Simulation summary

DFT-r2SCAN predicts that the SrRh2O4(010) surface [Pmmn] (outermost layer a half layer of Sr, subsurface 2 O, from the bulk band edges) has an ionization potential of 2.39 eV.
r2SCAN with HSE06 band edges gives Co at the Cd position in Cd5OS4 [I-4m2] (site 4e, (x, y, z) = (0, 0, 0.22), μ limit with the lowest defect E_form) (remark: further charges may be stable) a formation energy with Fermi level at valence band top (charge +3) of 0.39 eV, a formation energy with Fermi level at valence band top (charge +2) of -0.49 eV, a formation energy with Fermi level at valence band top (charge +1) of -0.51 eV and a formation energy with Fermi level at valence band top (charge 0) of 0.45 eV.
DFT-HSE06 gives B on Si's site in beta-Si3N4 [P63/m] an emission width at 300 K (electron capture at charge 0) of 0.70 eV.
DFT-r2SCAN predicts that the Ag–Cu exchange defect in Ag2CuPS4 [I-4] (charge: 0) has an energy to exchange two nearby atoms of 0.23 eV.
DFT-r2SCAN gives a dilute P impurity in Nb6Zn7 [R-3m] (remark: it replaces Zn) a heat of solution at saturation of 1.36 eV and a change of volume of -2.3 Å³ per solute atom.
DFT-r2SCAN predicts that the PdGe2(111) surface [Fm-3m] (outermost layer Ge, subsurface Pd) has an outer atoms move out from slab middle (Ge) of -0.12 Å.
r2SCAN on a learned potential's paths predicts that Cu migration by the vacancy mechanism in stannite Cu2HgGeS4 [I-42m] (charge: 1, path: the easiest that leads in all three directions) has a migration barrier in all three directions of 1.13 eV.
r2SCAN+rVV10 predicts that the Sb2Se3(10-1) surface [P2_1/m] (outermost layer Se, subsurface SbSe2) has a surface energy of 0.19 J/m².
r2SCAN+rVV10 predicts that TaVS4 [P2/m] has an exfoliation energy of 20.6 meV/Å², an exfoliation energy of 67 meV/atom, an exfoliation energy from a better stacking of 22.9 meV/Å², a layer states at Fermi level of 0.24 per eV per atom and a layer band overlap of 0.07 eV.
r2SCAN+rVV10 with HSE06 band edges gives F on Te's site in Ga4GeSb2Te [I-42m] (in the growth that favours it most) a formation energy with Fermi level at valence band top (charge +1) of 1.79 eV, a formation energy with Fermi level at valence band top (charge 0) of 2.40 eV, a formation energy with Fermi level at valence band top (charge -1) of 2.61 eV, a formation energy with Fermi level at valence band top (charge -2) of 3.72 eV and a formation energy with Fermi level at valence band top (charge -3) of 4.33 eV.
r2SCAN with HSE06 band edges gives Eu at the Ga position in CuPt-ordered GaAlAs2 (remark: further charges may be stable) a zero phonon line (hole capture at charge -1) of 1.00 eV, a relaxation energy (hole capture at charge -1) of 0.15 eV, a mean phonon energy (hole capture at charge -1) of 19 meV, a classical barrier to nonradiative capture (hole capture at charge -1) of 1.21 eV, an emission peak if radiative (hole capture at charge -1) of 0.85 eV and an emission width at 300 K (hole capture at charge -1) of 0.21 eV.
DFT-r2SCAN predicts that CoRhAs [Pnma] has a net magnetic moment of 0.28 μB per atom.
r2SCAN+rVV10 with HSE06 band edges gives La on Ba's site in BaAu2SnS4 [C2221] (in the growth that favours it most) (remark: further charges may be stable) a formation energy with Fermi level in mid gap of 1.12 eV.
DFT-r2SCAN predicts that the (001) surface of ErCo2Si2 [I4/mmm] (ending in Si over 2 Co) has a work function of 4.64 eV.
DFT-r2SCAN gives the (0001) surface of calcite CaCO3 [R-3c] (ending in half a plane of Ca over CO3, from the bulk band edges) an electron affinity of 0.03 eV.
DFT-HSE06 predicts that the Li8Bi2PdO10(001) surface [C2/m] (outermost layer Li, subsurface O, from the bulk band edges) has an electron affinity of 3.85 eV.